Mg3CdO2S2 (C2) was studied in r2SCAN-L, where its mean electron mass equals 0.27 electron masses. orthorhombic tin(II) sulfide (Pnma) was studied in HSE06, where its calculated smallest direct gap equals 1.734 eV. When it is measured, the smallest direct gap is 1.3 eV (orthorhombic). HfS2 (hafnium disulphide) (P63mc) was studied in r2SCAN+rVV10, where its density equals 5.930 g/cm³, its mean distance to the nearest neighbour equals 2.542 Å, its lattice constant a equals 3.633 Å, its lattice constant c equals 11.89 Å and its mean distance from the S site to its 3 nearest neighbours equals 2.542 Å. In the lab, HfS2 (P-3m1) shows a density of 6.03 g/cm³. Within r2SCAN+D3(BJ), Zr3Ti3Te4 (Amm2) is found to have a volume of 24 Å³ per atom. Within r²SCAN, wurtzite-derived Mg2PN3 (ε_biax = +1% in the (100) plane) is found to have a lowest optical phonon at the zone centre (negative if imaginary) of 235.5 cm⁻¹, a mean electronic relative permittivity of 3.985 and a long-wavelength refractive index (mean over directions) of 1.996. Within PET-OMat-S (machine-learned potential), Mg3ZnS4 (Cmmm) is found to have an energy of formation of -1.2 eV per atom. ZrPdSn (P63mc) was studied in PET-OMAD-S (machine-learned potential), where its lowest optical phonon at the zone centre (negative if imaginary) equals 90.07 cm⁻¹. Sr2BiCl (R-3m) was studied in PET-OMat-S (machine-learned potential), where its lowest optical phonon at the zone centre (negative if imaginary) equals 40.30 cm⁻¹. FrCs2K3Br6 (C2/m) was studied in r2SCAN+rVV10, where its hole mass (harmonic mean over directions) equals 1.459 m_e and its energy of mixing from FrKBr2 and CsKBr2 in the R-3m structure equals 0.524 meV/atom. Within GGA-PBEsol, Ta5Mo (Cmmm) is found to have a transverse speed of sound in a polycrystal of 2.046 km/s and an elastic Debye temperature of 265.6 K. Within mBEEF, AgAlO2 (silver aluminum oxide) (Pna21) (+1.5% strain applied along the [001] axis) is found to have an energy relative to the unstrained cell of 1.531 meV/atom and a uniaxial stress, positive in tension of 1.579 GPa. ZrRhAuZn (I-4m2) was studied in GGA-PBEsol (remark: doubtful: two programs disagree under PBEsol), where its Drude plasma energy (mean over directions) equals 1.745 eV, its Drude plasma energy (along c) equals 1.396 eV and its resistivity times mean free path, ρλ (along c) equals 64.10 10⁻¹⁶ Ω m². BaTiN2 (I-42d) was studied in PET-MAD-S 1.6 (machine-learned potential) (remark: without LO-TO splitting), where its top optical phonon equals 821 cm⁻¹. Within PET-OMAD-S (machine-learned potential), Ir3Ga2Al (P4/mmm) (remark: without LO-TO splitting) is found to have a top optical phonon of 356 cm⁻¹. La2AlGa (Amm2) (at the lattice parameters of La2AlSi) was studied in r²SCAN, where its lowest optical phonon at the zone centre (negative if imaginary) equals 72.68 cm⁻¹. Within revM11, BN (boron nitride) (F-43m) is found to have a calculated band gap of 11.3 eV. As measured, BN (F-43m) has a band gap of 6.0 eV (cubic). Within r²SCAN, Al2LaPtGa (I4mm) is found to have a resistivity at 300 K of 27 μΩ cm. Within LDA, RbKCa2Sb2 (P4mm) is found to have a calculated band gap of 1.4 eV. Within HSE06, In3AlSb2As2 (C2) (at 0.5 GPa) is found to have a calculated smallest direct gap of 0.825 eV. zinc-blende CdS (F-43m) (+4.5% shear strain between [110] and [001]) was studied in PBEsol+D3(BJ)+SOC, where its calculated band gap equals 0.8 eV. Measurements on unstrained CdS (cubic, F-43m) find a band gap of 2.5 eV (298 K). LaInAlGe2 (P3m1) was studied in GGA-PBEsol, where its volume equals 24 Å³ per atom. Within r²SCAN, Na2HgSiS4 (I-42m) is found to have a lowest optical phonon at the zone centre (negative if imaginary) of 44.95 cm⁻¹. CsKRb2Ag4Te4 (I4mm) was studied in r2SCAN+D4, where its lowest optical phonon at the zone centre (negative if imaginary) equals 32.73 cm⁻¹, its mean electronic relative permittivity equals 5.928 and its long-wavelength refractive index (mean over directions) equals 2.435. CdHfN2 (R-3m) (ε_biax = -0.8% in the (0001) plane) was studied in r²SCAN (remark: without LO-TO splitting), where its top optical phonon equals 624 cm⁻¹.